Calculated properties

Cs₂AgTaS₄ in Fddd, No. 70 was studied in r2SCAN+SOC, where its spin-splitting energy ΔE (VB) equals 0.00 meV, its valence-band linear Rashba/Dresselhaus spin-splitting coefficient equals 0.00 eV Å, its spin splitting of the conduction band equals 0.00 meV and its coefficient α of the linear-in-k spin splitting in the conduction band equals 0.00 eV Å.

Within DFT-r2SCAN, V₃WAl in P-1, No. 2 is found to have a resistivity–mean free path product along the worst axis of 26.4 ×10⁻¹⁶ Ω m².

Within DFT-r2SCAN, BaPd2InSn in P4/nmm is found to have a 5d-projected local density of states at the Fermi level per eV per barium atom of 0.44, a 4d-projected local density of states at the Fermi level per eV per palladium atom of 0.20, a 5s-projected local density of states at the Fermi level per eV per indium atom of 0.076, a 5p-projected local density of states at the Fermi level per eV per indium atom of 0.55, a 5s-projected local density of states at the Fermi level per eV per tin atom of 0.063 and a 5p-projected local density of states at the Fermi level per eV per tin atom of 0.53.

Within r2SCAN+rVV10, K₂NaBiBr₆ in P2₁/c, No. 14 is found to have a closest Bi–Br contact distance of 2.86 Å, a closest Na–Br contact distance of 2.89 Å and a closest K–Br contact distance of 3.25 Å.

Sr₂NiBr₆ in P2₁/c, No. 14 was studied in r2SCAN+U+rVV10, where its max. atomic-sphere spin moment ms equals 1.64 Bohr magnetons, its splitting between spin-up and spin-down bands averaged over the top 1 eV of filled states equals 0.017 eV, its average spin splitting within 1 eV above the conduction band minimum equals 0.003 eV and its min E(other magnetic orders) − min E(altermagnetic orders) equals 0.2 meV per magnetic atom.

TiTaC₂ in R-3m, No. 166 was studied in DFT-r2SCAN, where its 3d-projected local density of states at the Fermi level per eV per titanium atom equals 0.44, its 5d-projected local density of states at the Fermi level per eV per tantalum atom equals 0.37 and its 2p-projected local density of states at the Fermi level per eV per carbon atom equals 0.14.

CaGe in Cmcm, No. 63 was studied in DFT-r2SCAN (remark: metallic, and in good metals electrons carry most of the heat), where its bulk modulus divided by modulus of rigidity equals 1.32, its longitudinal sound velocity equals 5.18 km/s, its shear sound velocity equals 3.18 km/s, its average sound velocity equals 3.51 km/s, its Debye temperature θD equals 359 K and its minimum phonon thermal conductivity equals 0.76 W/(m K).

La6AsP2Se3 in C2/m was studied in r2SCAN+rVV10, where its average net Bader charge per La atom equals 1.63 e, its average net Bader charge per As atom equals -1.77 e, its average net Bader charge per P atom equals -1.86 e and its average net Bader charge per Se atom equals -1.43 e.